Simulation summary

Formula  Symmetry  Theory  Result
YZrCu  P4/nmm  r²SCAN  Cu-site Vzz 4.70 ×10²¹ V/m²; quadrupole asymmetry parameter for copper 0.00; magnitude of e²qQ/h at the Cu site 25.0 MHz; highest zero-field quadrupole resonance frequency of the Cu nuclei 12.5 MHz
monoclinic Bi₂W₃O₁₀(TeO₃)₂  C2/c  r²SCAN  theoretical logarithmic volume derivative of the minimum direct bandgap 1.66 eV; bulk modulus of elasticity 55.3 GPa
monoclinic C₁₂H₁₃ClN₂O₃  P2₁  r2SCAN+rVV10  average electron effective mass 17.00 m0
PdC10N2H10Cl6  P-1  r2SCAN+rVV10  N-site Vzz 2.02 ×10²¹ V/m²; quadrupole asymmetry parameter for nitrogen 0.28; magnitude of e²qQ/h at the N site 1.00 MHz; highest zero-field quadrupole resonance frequency of the N nuclei 0.820 MHz